Computed values

When an In atom (bonded to 6 O; 3.33 Å from the defect) at an O vacancy holding one H (charge -1; as H on metal; the missing O was bonded to 3 In; nearest metals In at 1.8 Å, In at 1.9 Å, In at 2.1 Å, Ga at 3.5 Å and In at 3.7 Å) in amorphous phase of In-Ga-Zn-O with 3:1:1 cation stoichiometry is calculated with r2SCAN (remark: not checked against measurements; a learned potential made the glass; it may ionize in a larger cell; metals trap two of the electrons, and in HSE06 such forms are almost never as stable as charge +1; without the cell's charged background, about 0.2 eV higher per unit of positive charge; with the core hole its sign may differ), the initial-state contribution to the In 1s binding energy shift from the average over In atoms in the defect-free film is 0.12 eV and the initial-state In 1s core-level binding energy shift relative to the same atom in the defect-free structure is 0.04 eV. When an In atom (bonded to 5 O; 3.14 Å from the defect) at interstitial H (charge -1; as a hydroxyl; nearest metals Ga at 2.4 Å, Zn at 2.6 Å, Ga at 2.6 Å, Ga at 2.6 Å and In at 2.9 Å) in amorphous phase of In-Ga-Zn-O with 2:1:1 cation stoichiometry is calculated with r2SCAN (remark: not checked against measurements; a learned potential made the glass; the structure isn't a minimum in HSE06; metals trap two of the electrons, and in HSE06 such forms are almost never as stable as charge +1; includes a lasting rearrangement of the glass; without the cell's charged background, about 0.2 eV higher per unit of positive charge; with the core hole its sign may differ), the initial-state contribution to the In 1s binding energy shift from the average over In atoms in the defect-free film is 0.20 eV and the initial-state In 1s core-level binding energy shift relative to the same atom in the defect-free structure is -0.01 eV. We ran r2SCAN on an In atom (neighbours O at 2.09, 2.11, 2.12, 2.15 and 2.20 Å; nearest metal Zn at 3.01 Å; 2.45 Å from the defect) at an O vacancy (charge +2; the missing O was bonded to 2 In and 1 Ga; nearest metals In at 2.2 Å, In at 2.5 Å, Ga at 3.0 Å, Ga at 3.1 Å and In at 3.3 Å) in amorphous phase of In-Ga-Zn-O with 3:1:2 cation stoichiometry (remark: not checked against measurements; a learned potential made the glass; includes a lasting rearrangement of the glass; without the cell's charged background, about 0.2 eV higher per unit of positive charge; with the core hole its sign may differ) and found that its initial-state contribution to the In 1s binding energy shift from the average over In atoms in the defect-free film is 0.49 eV and its initial-state In 1s core-level binding energy shift relative to the same atom in the defect-free structure is 0.42 eV. When an In atom (bonded to 5 O; 2.75 Å from the defect) at an O vacancy holding two H (charge 0; as two H on metals; the missing O was bonded to 1 In and 2 Ga; nearest metals Ga at 1.9 Å, In at 2.4 Å, In at 3.1 Å, Ga at 3.3 Å and Ga at 3.4 Å) in amorphous In-Ga oxide (In:Ga = 1:2) is calculated with r2SCAN (remark: not checked against measurements; a learned potential made the glass; includes a lasting rearrangement of the glass; with the core hole its sign may differ), the initial-state contribution to the In 1s binding energy shift from the average over In atoms in the defect-free film is 0.39 eV and the initial-state In 1s core-level binding energy shift relative to the same atom in the defect-free structure is 0.12 eV. When an In atom (bonded to 5 O; 3.70 Å from the defect) at interstitial H (charge -1; as H on metal; nearest metals In at 1.8 Å, Zn at 2.7 Å, Zn at 2.7 Å, Ga at 2.9 Å and Ga at 3.3 Å) in low-density a-InGaZnO4 (ρ = 5.24 g/cm³) is calculated with r2SCAN (remark: not checked against measurements; a learned potential made the glass; usually not the lowest form at this charge; without the cell's charged background, about 0.2 eV higher per unit of positive charge; with the core hole its sign may differ), the initial-state contribution to the In 1s binding energy shift from the average over In atoms in the defect-free film is 0.23 eV and the initial-state In 1s core-level binding energy shift relative to the same atom in the defect-free structure is -0.15 eV. We ran r2SCAN on an In atom (bonded to 5 O; 3.70 Å from the defect) at interstitial H (charge +1; as a hydroxyl; nearest metals Zn at 2.5 Å, In at 2.5 Å, Ga at 2.6 Å, Zn at 2.7 Å and Zn at 3.0 Å) in amorphous In-Ga-Zn oxide (In:Ga:Zn = 5:1:6) (remark: not checked against measurements; a learned potential made the glass; includes a lasting rearrangement of the glass; without the cell's charged background, about 0.2 eV higher per unit of positive charge; with the core hole its sign may differ) and found that its initial-state contribution to the In 1s binding energy shift from the average over In atoms in the defect-free film is -0.08 eV and its initial-state In 1s core-level binding energy shift relative to the same atom in the defect-free structure is -0.12 eV. We ran r2SCAN on an In atom (bonded to 4 O; to 5 O without the defect; 3.63 Å from the defect) at interstitial H (charge +1; as a hydroxyl; nearest metals Ga at 2.4 Å, In at 2.7 Å, Ga at 3.0 Å, Ga at 3.0 Å and In at 3.1 Å) in amorphous In-Ga oxide (In:Ga = 1:1) (remark: not checked against measurements; a learned potential made the glass; without the cell's charged background, about 0.2 eV higher per unit of positive charge; with the core hole its sign may differ) and found that its initial-state contribution to the In 1s binding energy shift from the average over In atoms in the defect-free film is 0.45 eV and its initial-state In 1s core-level binding energy shift relative to the same atom in the defect-free structure is 0.11 eV. When an In atom (bonded to 5 O and 1 H; to 5 O without the defect; 2.10 Å from the defect) at interstitial H (charge -1; as H on metal; nearest metals Zn at 1.6 Å, In at 2.1 Å, In at 3.1 Å, In at 3.6 Å and Zn at 3.6 Å) in amorphous In-Zn oxide (In:Zn = 2:1) is calculated with r2SCAN (remark: not checked against measurements; a learned potential made the glass; usually not the lowest form at this charge; without the cell's charged background, about 0.2 eV higher per unit of positive charge; with the core hole its sign may differ), the initial-state contribution to the In 1s binding energy shift from the average over In atoms in the defect-free film is -0.03 eV and the initial-state In 1s core-level binding energy shift relative to the same atom in the defect-free structure is 0.02 eV.